{"compound": "Hf(NEtMe)4 adsorbed on bare bixbyite Y2O3(111)", "system": "coverage 0.52 × 10¹⁴ cm⁻², molecular state", "method": "r2SCAN+rVV10", "shortest bond from adsorbate N to surface Y [angstrom]": 2.51, "shortest bond from adsorbate Hf to surface O [angstrom]": 2.12, "maximum adsorption-induced Hf–N bond length change [angstrom]": 0.165, "maximum adsorption-induced C–N bond length change [angstrom]": 0.023, "maximum adsorption-induced C–H bond length change [angstrom]": 0.018}